With PET-OMat-S (machine-learned potential), we obtain for a 2D form of ordered W0.5Mo0.5Te0.5S1.5 a mixing enthalpy ΔH_mix with respect to WMoTe4 and WMoS4 in the same 2D structure of -32.68 meV atom⁻¹. With rSCAN, we obtain for a 2D form of ordered W0.5Mo0.5TeS (remark: doubtful: it includes the strain energy of another functional's geometry) a mixing enthalpy ΔH_mix with respect to WMoTe4 and WMoS4 in the same 2D structure of -74.27 meV atom⁻¹. With PET-OMat-S (machine-learned potential), we obtain for a 2D form of ordered W0.5Mo0.5Te1.5S0.5 a mixing enthalpy ΔH_mix with respect to WMoTe4 and WMoS4 in the same 2D structure of -25.37 meV atom⁻¹.